RPBE at r2SCAN's lattice predicts that N on O's site next to Zr on La's site in hexagonal La2O3 (P-3m1) (charge 0, at a 4-fold site of O, C3v symmetry) has a bond length r(N–Zr) in the defect centre of 1.976 angstrom.